Simulation summary

Task: estimate the DFT-r2SCAN result for Sr2EuPtO6 (strontium europium platinum oxide) (#14).
Answer: electrons per atom (filled shells, O 2p) 5.0 and band centre from the Fermi level (filled shells, O 2p) -2.71 eV

Q: What does DFT-r2SCAN give for AsC3Zr4 (#194)?
A: The electrons per atom (filled shells, Zr 4d) is 2.8, the electrons per atom (filled shells, C 2p) is 3.3, the band centre from the Fermi level (filled shells, C 2p) is -2.98 eV, the electrons per atom (filled shells, As 4s) is 1.5, the band centre from the Fermi level (filled shells, As 4s) is -11.09 eV and the electrons per atom (filled shells, As 4p) is 3.7.

Q: What does DFT-r2SCAN give for Sc3PdSi3 (C2/m)?
A: The electrons per atom (filled shells, Sc 3d) is 1.9, the band centre from the Fermi level (filled shells, Sc 3d) is -1.92 eV, the electrons per atom (filled shells, Pd 4d) is 9.2, the band centre from the Fermi level (filled shells, Pd 4d) is -4.19 eV, the electrons per atom (filled shells, Si 3p) is 3.2 and the band centre from the Fermi level (filled shells, Si 3p) is -3.22 eV.

Task: estimate the DFT-r2SCAN result for Ce5Fe2B6 (cerium iron boride) (#166).
Answer: electrons per atom (filled shells, Ce 5d) 2.4, band centre from the Fermi level (filled shells, Ce 5d) -1.92 eV, electrons per atom (filled shells, Ce 4f) 1.1, band centre from the Fermi level (filled shells, Ce 4f) -0.57 eV, electrons per atom (filled shells, Fe 3d) 6.7 and band centre from the Fermi level (filled shells, Fe 3d) -2.23 eV

Task: estimate the r2SCAN+rVV10 result for Cs2KScBr6 (cesium potassium scandium bromide) (#225).
Answer: electrons per atom (filled shells, Cs 5p) 6.0, band centre from the valence band top (filled shells, Cs 5p) -6.72 eV, electrons per atom (filled shells, K 3p) 6.0, band centre from the valence band top (filled shells, K 3p) -11.66 eV, electrons per atom (filled shells, Sc 3d) 1.6 and electrons per atom (filled shells, Br 4p) 5.6

Task: estimate the DFT-r2SCAN result for the Rh-Ir-Zn-Ga compound RhIr2Zn3Ga3 (#189).
Answer: electrons per atom (filled shells, Ga 4s) 1.3, band centre from the Fermi level (filled shells, Ga 4s) -7.09 eV, electrons per atom (filled shells, Ga 4p) 2.4 and band centre from the Fermi level (filled shells, Ga 4p) -4.35 eV

Q: What does DFT-r2SCAN give for As2BTi6 (#189)?
A: The electrons per atom (filled shells, Ti 3d) is 3.0, the band centre from the Fermi level (filled shells, Ti 3d) is -1.67 eV, the electrons per atom (filled shells, B 2p) is 2.8, the band centre from the Fermi level (filled shells, B 2p) is -2.56 eV, the electrons per atom (filled shells, As 4s) is 1.5 and the band centre from the Fermi level (filled shells, As 4s) is -12.09 eV.

Task: estimate the r2SCAN+rVV10 result for ordered Cs0.5Li0.5I (#36).
Answer: electrons per atom (filled shells, Cs 5p) 6.0, band centre from the valence band top (filled shells, Cs 5p) -7.36 eV, electrons per atom (filled shells, I 5p) 5.7 and band centre from the valence band top (filled shells, I 5p) -0.96 eV